When Cl(S) in a sheet of ordered Hf₀.₅Ti₀.₅SSe (1 in 12) is calculated with AM05, the theoretical widest gap near the Fermi level is 0.296 eV and the theoretical gap between filled and empty levels is 0.000 eV.
We ran PW91 on hafnium indium carbide MAX phase in P6₃/mmc and found that its density of states within about 0.4 eV of the Fermi level is 0.278 states/eV per atom.
When cesium hexaiodostannate(IV) double perovskite is calculated with DFT (PBEsol), the formation energy is -1.14 eV per atom.
When the (111) surface of antifluorite dilithium sulfide (9.9 Å film) is calculated with HSE06@PBE, the theoretical band gap is 4.39 eV.
We ran r2SCAN meta-GGA on the (100) surface of Ba₂Ni₅Ge₄ in C2/m (16.2 Å film) and found that its work function is 2.91 eV.
When the (10-10) surface of L11 NiCu in R-3m (5.0 Å film) is calculated with DFT (PBEsol) (remark: doubtful), the net magnetic moment is 0.11 μB per atom.
When the (0001) surface of hcp copper (8.3 Å film) is calculated with DFT (PBE), the surface energy is 1.28 J/m². As measured, Cu (Fm-3m) has a mean surface energy of 1.67 J/m² (solid-vapour, used for boundary data at 1065 C).
We ran DFT-LDA on neutral Bᵢ in boron nitride in P6̄m2 (36-atom cell, B-rich) (remark: doubtful: it includes the strain energy of another functional's geometry) and found that its formation energy is 5.94 eV.
When the (010) surface of In₂AlPAs₂ in Cm (4.1 Å film) is calculated with PBE+D3(BJ), the electron affinity is 3.61 eV.
When AlIn2GaSe4 in I222 is calculated with PET-OMat-S (machine-learned potential), the volume is 26.4 Å³ per atom.
We ran PET-OMAD-S (machine-learned potential) on ordered Hf₁.₅Zr₀.₅Ga in Fmm2 and found that its volume is 19.3 Å³ per atom.
When In2Ga2As3N in Fmm2 is calculated with SevenNet-0 (machine-learned potential), the bulk modulus is 47 GPa.
We ran DFT (PBE) on the (100) surface of ordered Zr₀.₅Ti₀.₅O₂ in Pmn2₁ (7.8 Å film) and found that its ionization potential is 7.33 eV.
We ran DFT (PBE) on ordered TiGa₀.₅Al₀.₅ in Pmmm and found that its density of states within about 0.4 eV of the Fermi level is 0.829 states/eV per atom, its shear modulus (Hill average) is 70.06 GPa and its Young's modulus (Hill average) is 175.3 GPa.
When the (11-20) surface of InGaAlP3 in P3m1 (7.9 Å film) is calculated with HSE06@PBE, the electron affinity is 3.89 eV.
When N substituting for C in Si2CO6 in C2 (1 in 4) is calculated with DFT-LDA, the lattice constant a is 7.620 Å, the lattice constant b is 4.816 Å, the lattice constant c is 4.985 Å, the mean distance from the doped site to its 4 nearest neighbours is 1.540 Å and the change in volume per atom is 1.786 %.
We ran r2SCAN meta-GGA on neutral V(W) (site 1 of 2) in WRuN₂ in P3m1 (32-atom cell, from the pure elements) and found that its formation energy is -0.59 eV.
When the (11-20) surface of In2CS in P3m1 (3.8 Å film) is calculated with PET-MAD-S 1.6+D3(BJ) (machine-learned potential), the surface energy is 0.80 J/m².
We ran r2SCAN meta-GGA on Co6NiPtSi8 in R3 and found that its density of states within about 0.4 eV of the Fermi level is 0.347 states/eV per atom.
When In₅GaSb₃As₃ in Cm is calculated with r2SCAN meta-GGA, the volume is 30.7 Å³ per atom.
When K₂BiSbO₆ in R3 is calculated with DFT-LDA, the bulk modulus is 72 GPa.
We ran GLLB-SC on an atomically thin sheet of SnSSe in Pm (2 layers) and found that its hole mass (harmonic mean over directions) is 0.377 m_e.
We ran TPSS on the (110) surface of Pb2SSe in P4/mmm (9.0 Å film) and found that its electron affinity is 3.57 eV.
When ThCr2Si2-type LaPd₂As₂ is calculated with DFT (PBE), the density of states within about 0.2 eV of the Fermi level is 0.293 states/eV per atom.